We ran DFT-r2SCAN on an O atom (bonded to 1 In, 1 Ga and 1 Zn; 3.30 Å from the defect) at interstitial H (charge -1; as H on metal; nearest metals In at 1.8 Å, Ga at 2.7 Å, Zn at 2.8 Å, Ga at 3.1 Å and In at 3.3 Å) in reduced-density amorphous InGaZnO₄ (ρ = 4.75 g cm⁻³) (remark: such values missed their lab check; a learned potential made the glass; usually not the lowest form at this charge) and found that its electric quadrupole coupling constant C_Q of the O-17 nucleus is 5.31 MHz and its asymmetry parameter of the nuclear quadrupole interaction is 0.29. When a periodic stack of TiO₂ and HfO₂ (100) layers sharing one rutile lattice (3 and 3 cation planes in turn, stress-free, space group P2, the ideal rutile cell's axes) is calculated with r²SCAN+rVV10 (remark: not checked against measurements; the cell is polar, so this may be a frozen ferroelectric's response; undoped rutile TiO2 comes out much too soft), the ionic polarization P_ion (nominal charges) is 19.0 μC cm⁻². When a surface Cu atom (bonded to H and 9 Cu; level with the adsorbate-free surface's top heavy atom; one of 3 alike) beside reacted HI (split into I (on Cu) and H (on Cu)) on bare Cu(111) (coverage 1.14 per nm²) is calculated with r²SCAN ΔSCF on r²SCAN+rVV10 geometries (remark: its lab check passed, but had no case like this; other products may be lower), the binding energy of the Cu 2p3/2 photoemission line (zero at the Fermi level, calibrated using one measured line) is 932.69 eV, the binding energy offset of the copper 2p3/2 photoemission peak from the substrate's own peak is -0.11 eV, the initial-state contribution to the substrate-referenced copper 2p3/2 binding-energy shift is -0.14 eV and the ΔBE_final(Cu 2p3/2) vs. substrate peak is 0.03 eV. When H2O adsorbed on a full inhibitor layer of butanal (bound by butanal → C4H7O* + ½ H2; 3.8 per nm²) on bare Ru(0001) (1.57 nm² cell) is calculated with optB88-vdW//r²SCAN+rVV10 (remark: r2SCAN+rVV10 missed its lab check on layers' densities and losses; includes a rearrangement of the surface), the molecular ΔE_ads (negative for binding) is -0.35 eV. We ran TASK on a Ga dangling bond (backed by three N) near the interface of Si3N4 on the polar faces of Al0.25Ga0.75N (0.6 Å into the Al0.25Ga0.75N from interface 1, the metal face, (0001), of Al0.25Ga0.75N against Si3N4) (remark: one site in one model; a metastable level in HSE06; the defect moves or rebonds away from this site; the same calculation in HSE06 failed its lab check on Si and SiC) and found that its E(0/-1) − EV, with EV of Al₀.₂₅Ga₀.₇₅N is 2.07 eV. When an extra Al atom in fluorosilicate glass (SiOF) with 7% F (charge +1, mean over cells) is calculated with DFT-r2SCAN (remark: the glass is a bond-switching model), the Bader charge of Al at the transition state of migration is 2.17 e, the total magnetisation at the diffusion saddle point is 0 μ_B, the distance between Al and the closest neighboring atom in the activated state of migration is 1.76 Å and the E_strain(TS) of the amorphous host, migration is 7.74 eV. We ran DFT-r2SCAN on the fcc Au(111) / bcc W(110) junction (listed from the bottom up, matched at 14:15 surface cells, strained by up to 1.3%, close-packed rows parallel) (remark: this method missed its lab check; an idealized interface) and found that its work of adhesion of W on Au is 3.21 J m-2. When BiAlO₃ (perovskite) (stress-free, space group R3c, pseudocubic axes a ≤ b ≤ c) is calculated with r²SCAN+rVV10 (remark: not checked against measurements), the average bond angle at the anions bridging octahedra is 164.3 degrees and the maximum absolute deviation of the lattice angles α, β, γ from 90° is 0.4 degrees.